We ran HSE06 on LiSGaF (LiSrGaF6) [P-31c, No. 163] and found that its calculated E_gap is 8.95 eV.

We ran HSE06 on NaCeGa4S8 [Fddd] and found that its calculated E_gap is 3.22 eV.

When PbHgBr2 [R-3m] is calculated with r2SCAN+rVV10, the calculated E_gap is 1.93 eV.

We ran HSE06 on orthorhombic FeTe [Cmme, No. 67] and found that its calculated E_gap is 1.11 eV.

We ran GW (G0W0@r2SCAN) on tetragonal La3Ta2N5S2 [I4/mmm, No. 139] and found that its calculated E_gap is 0.89 eV.

When hexagonal Ca2IrGa3 [P63/mmc, No. 194] is calculated with r²SCAN, the calculated E_gap is 0.00 eV.

When monoclinic Y6SiAs2S3 [C2/m, No. 12] is calculated with r²SCAN, the calculated E_gap is 0.00 eV.

We ran r²SCAN on Pr4O4S3 [Amm2] (remark: 4f levels left out) and found that its calculated E_gap is 2.59 eV.

We ran r²SCAN on rhombohedral La2Ni3Rh [R-3m, No. 166] and found that its calculated E_gap is 0.00 eV.

When monoclinic W2(PO4)3 [P21/c, No. 14] is calculated with r2SCAN+U, the calculated E_gap is 1.57 eV.

We ran HSE06 on triclinic C15H14Br2N2O3 [P-1, No. 2] and found that its calculated E_gap is 3.29 eV.

We ran HSE06 on Na2AuO2 [I4/mmm] and found that its calculated E_gap is 0.00 eV.

We ran HSE06 on hexagonal Ba2Cu2SbAs [P-6m2, No. 187] and found that its calculated E_gap is 0.00 eV.

We ran r2SCAN+rVV10 on RbBaPaS4 [I4mm] and found that its calculated E_gap is 1.72 eV.

When orthorhombic GaGeI [Cmcm, No. 63] is calculated with HSE06, the calculated E_gap is 0.89 eV.

We ran HSE06 on monoclinic K3Er2ScSe6 [C2/m, No. 12] (remark: 4f levels left out) and found that its calculated E_gap is 2.56 eV.

We ran r²SCAN on monoclinic ErPtF7 [P21/c, No. 14] (remark: 4f levels left out) and found that its calculated E_gap is 2.92 eV.

When triclinic C10H14CdN8O2 [P-1, No. 2] is calculated with r2SCAN+rVV10, the calculated E_gap is 4.99 eV.

We ran r2SCAN+rVV10 on monoclinic Cd(SeH)Br [C2/m, No. 12] and found that its calculated E_gap is 2.52 eV.

We ran HSE06 on K2ZnPt2O6 [C2/m] and found that its calculated E_gap is 3.68 eV.

We ran HSE06 on RbFeCrS3 [P21/m] and found that its calculated E_gap is 0.99 eV.

When Ba3Al2P4 [Pnma] is calculated with HSE06, the calculated E_gap is 2.00 eV.

When trigonal CsCdMn2Br8 [P-3, No. 147] is calculated with HSE06, the calculated E_gap is 0.00 eV.

When TaCl2F2 [Immm] is calculated with HSE06, the calculated E_gap is 3.09 eV.

When BaBPO5 [P3221] is calculated with HSE06, the calculated E_gap is 7.53 eV.

We ran HSE06 on Ba3Ho2OsO9 [P-3m1] (remark: 4f levels left out) and found that its calculated E_gap is 0.91 eV.

When orthorhombic Ca6Ag5Ge [Cmmm, No. 65] is calculated with r²SCAN, the calculated E_gap is 0.00 eV.

When monoclinic CuO [C2/m, No. 12] is calculated with HSE06, the calculated E_gap is 1.67 eV.

When cubic Fr2KCrH6 [Fm-3m, No. 225] is calculated with r²SCAN, the calculated E_gap is 3.31 eV.

When monoclinic Fr2Na2IrO4 [C2/m, No. 12] is calculated with HSE06, the calculated E_gap is 2.12 eV.

When orthorhombic V2O3F [Cmcm, No. 63] is calculated with HSE06, the calculated E_gap is 1.99 eV.

When Rb4NaNp3O12 [Im-3m] is calculated with r²SCAN, the calculated E_gap is 0.54 eV.